According to PW91, the (110) surface of tetragonal zircon BiVO4 (I41/amd) (7.7 Å film) has an electron affinity χ of 5.3 eV. According to PBEsol, a neutral scandium interstitial in InScSi2O7 (C2, No. 5) (33-atom cell, from the pure elements) (remark: doubtful: it includes the strain energy of another functional's geometry) has a formation energy E_f of 0.9 eV. At the PBEsol level, Cu substituting for Co in Ba2CoWO6 (Fm-3m) (1 in 4) (remark: doubtful) shows a D(E) averaged from about 0.4 eV below to about 0.4 eV above EF of 0.337 states/eV per atom and a DOS spin polarization near EF of -72.82 %. At the MS2 level, a sheet of 2H-WSSe (P63mc) (2 layers) (remark: doubtful) shows a VBM depth below vacuum of 4.4 eV. According to PBE, the (11-20) surface plane of ordered Mg0.2Zn0.8S (R3m, No. 160) (5.8 Å film) has an average nearest-neighbor distance ⟨dNN⟩ of 2.307 Å, a film thickness (nucleus to nucleus) of 4.262 Å and a separation of the closest pair of atoms of 2.265 Å. According to PET-OMAD-S (machine-learned potential), neutral hydrogen at an interstitial site in Ge (54-atom cell, from the pure elements) has a formation energy E_f of 1.1 eV. At the PBE level, a sheet of ZrNBr shows an electron affinity χ of 4.5 eV. At the r2SCAN level, the (010) surface plane of ordered ZnS0.25Se0.25Te0.5 (Cm, No. 8) (10.4 Å film) shows an electron affinity χ of 3.5 eV. According to HSE06, the (11-20) surface plane of ZnBeO2 (P3m1, No. 156) (7.4 Å film) has a VBM depth below vacuum of 7.2 eV. According to PBE+D3(BJ), a 2D form of ZrPbS2F2 (P4mm, No. 99) (1 layer) (remark: doubtful) has a VBM depth below vacuum of 6.8 eV. At the PBEsol level, the (110) surface of β-Sn (I41/amd) (10.3 Å film) shows a WF of 4.3 eV. Experiment gives Sn (I41/amd) a work function of 4.4 eV (clean surface in vacuum). According to HSE06, bismuth substituting for tin in rock-salt SnSe (Fm-3m, No. 225) (1 in 16) has a total spin magnetic moment of the cell of 1 μ_B and a highest spin magnetic moment among all atomic sites of 0.334 μ_B. At the PBEsol level, Al2TaTi (Pmmm, No. 47) shows a D(E) averaged from about 0.4 eV below to about 0.4 eV above EF of 0.645 states/eV per atom. At the PBEsol level, IrNi5Pd2Si8 (Cm, No. 8) shows a calculated E_gap of 0.0 eV. At the PBEsol level, germanium substituting for antimony in Al3PAsSb (Cm, No. 8) (1 in 6) shows a length of lattice vector a of 13.51 Å, a b of 3.992 Å, a c lattice constant of 5.807 Å, a doped-site bond distance d_avg, averaged over the 4 nearest neighbours of 2.481 Å and a relative change in volume per atom of -1.264 %. According to PBEsol, the (110) surface plane of ordered W0.6Mo0.4 (I4/mmm, No. 139) (4.4 Å film) (remark: doubtful) has a D(E) averaged from about 0.2 eV below to about 0.2 eV above EF of 0.969 states/eV per atom.